Simulation summary

Q: What does r²SCAN give for GaIn4IrY (P4/mmm)?
A: The unscreened plasma energy of free electrons is 4.89 eV, the least unscreened plasma energy over polarisations is 4.16 eV, the lowest plasmon is 12.79 eV, the plasmonic quality −ε1/ε2 at 633 nm is 0.05, the sunlight absorbed by an opaque piece is 38 % and the daylight through a 10 nm film is 20 %.

Task: estimate the r²SCAN result for Ir2CoSc3 (P-3m1).
Answer: log moment slope with log volume 1.39 and hydrostatic bulk modulus 150 GPa